First-principles data

DFT-LDA predicts that RhSeSO<sub>8</sub> (Cm, No. 8) (under an applied pressure of 4 GPa) has a magnetization M of 0.09 μB per atom. mBEEF predicts that Co<sub>3</sub>Ca<sub>2</sub>As<sub>4</sub> (P4mm, No. 99) has a magnetization M of 0.11 μB per atom. r2SCAN meta-GGA gives Sr<sub>2</sub>FeNbO<sub>6</sub> (strontium iron niobate) (C2/m, No. 12) (-1.2% axial strain in the [010] direction) (remark: not the ground state) a magnetization M of 0.50 μB per atom. DFT (PBEsol) predicts that CuMn<sub>2</sub>O<sub>4</sub> (copper manganite) (Fd-3m, No. 227) (noncoplanar tetrahedral spin state) has a magnetization M of 0.00 μB per atom. TASK gives Mn<sub>2</sub>Mg<sub>2</sub>S<sub>3</sub>Se (Cm, No. 8) (+3% strain along [001], no Poisson relaxation) a magnetization M of 0.00 μB per atom. HSE12s predicts that MoMgF<sub>6</sub> (P-31c, No. 163) (biaxially strained by +1.6% in the (0001) plane, cell otherwise fixed) has a magnetization M of 0.25 μB per atom. r²SCAN+rVV10 predicts that MnCdGe (P4/nmm, No. 129) (constrained to the CdMnSi lattice) has a magnetization M of 0.00 μB per atom. HLE17 gives Bi<sub>5</sub>V<sub>2</sub>O<sub>12</sub> (C2/m, No. 12) (alternating spin-up and spin-down (110) planes) a magnetization M of 0.05 μB per atom. r²SCAN+SOC gives TaV<sub>5</sub>SiC<sub>3</sub> (P3m1, No. 156) a magnetization M of 0.13 μB per atom. vdW-DF-C09 predicts that In<sub>3</sub>Au<sub>3</sub>Ni<sub>3</sub>Co (P3m1, No. 156) has a magnetization M of 0.07 μB per atom. HSE06 hybrid DFT predicts that Ni<sub>5</sub>Co<sub>6</sub>Ir (Cmmm, No. 65) (+1.5% axial strain in the [001] direction) has a magnetization M of 1.37 μB per atom. SOGGA predicts that CoCdO<sub>2</sub> (P4/nmm, No. 129) (remark: not the ground state) has a magnetization M of 0.76 μB per atom. DFT (PBEsol) gives Sn<sub>2</sub>MnMo<sub>3</sub>C<sub>2</sub> (P3m1, No. 156) (constrained to the Mo<sub>3</sub>MnGa<sub>2</sub>C<sub>2</sub> lattice) a magnetization M of 0.03 μB per atom. r2SCAN meta-GGA predicts that CsTiI3 (P63/mmc) has a magnetization M of 0.40 μB per atom. r2SCAN meta-GGA predicts that Co<sub>3</sub>PdB<sub>2</sub> (Fmm2, No. 42) has a magnetization M of 0.71 μB per atom. DFT (PBEsol) predicts that PbNi<sub>3</sub> (Pm-3m, No. 221) (constrained to the Pd<sub>3</sub>Pb lattice) has a magnetization M of 0.00 μB per atom.